[LAK] Nb6AlSn (space group Pm-3, No. 200) (remark: doubtful: the cell and its end members may not have kept one structure): mixing energy relative to Nb3Al and Nb3Sn in the Pm-3n structure = 11.13 meV atom⁻¹